First-principles data

1. GaAs, point defect Ti$_{\mathrm{Ga}}$, charge 0, spin 1/2, about D2d symmetry, nucleus: As with 4 Ga at 2.45 to 2.46 Å, 6.18 Å from the atom with the most spin, mean of 4 alike: DD-PBE0 on HSE06 geometries C$_Q$(⁷⁵As) 2.61 MHz, Voronoi spin population of the atom -0.002 electrons